Task: estimate the DFT-PBE result for a two-dimensional structure of MnLa2Se2Te2.
Answer: mean nearest-neighbour distance 2.935 Å, separation of the outermost nuclei along the surface normal 10.10 Å, a-axis lattice constant 4.460 Å and mean distance between the lanthanum site and the 3 closest atoms 2.889 Å

Task: estimate the DFT-PBE result for Ga2NSb in P3m1, No. 156 (fixed Ga2NAs cell).
Answer: mean nearest-neighbour distance 2.100 Å and mean distance between the antimony site and the 4 closest atoms 2.514 Å

Q: What does DFT-PBE give for magnesium sulphide in Fm-3m, No. 225 (fixed MgSe cell)?
A: The mean nearest-neighbour distance is 2.752 Å and the mean distance between the sulfur site and the 6 closest atoms is 2.752 Å.

Q: What does DFT-r2SCAN give for Mg4Ag3Au in Im-3m (-2.25% biaxial strain in the (001) plane, other dimensions held)?
A: The mean nearest-neighbour distance is 2.808 Å, the shortest bond length from Mg to its first coordination sphere is 2.808 Å and the maximum distance from Mg to its first-shell neighbors is 2.808 Å.

Task: estimate the DFT-PBEsol result for zinc(II) selenide in F-43m, No. 216 (fixed ZnS cell).
Answer: mean nearest-neighbour distance 2.321 Å and mean distance between the selenium site and the 4 closest atoms 2.321 Å

Q: What does DFT-PBEsol give for ordered AlAs0.5Sb0.5 in P-4m2, No. 115 (fixed Al2PSb cell)?
A: The mean nearest-neighbour distance is 2.483 Å and the mean distance between the arsenic site and the 4 closest atoms is 2.450 Å.

Task: estimate the PBE+D3(BJ) result for WMoN2Br2 in P-6m2, No. 187 (fixed WMoN2Cl2 cell).
Answer: mean nearest-neighbour distance 2.333 Å and mean distance between the bromine site and the 3 closest atoms 2.602 Å

Task: estimate the DFT (LDA) result for Ag3In4 in I4/mmm, No. 139 (+3% equibiaxial strain in (001), other strain components zero).
Answer: mean nearest-neighbour distance 2.991 Å, shortest bond length from Ag to its first coordination sphere 2.977 Å and maximum distance from Ag to its first-shell neighbors 3.171 Å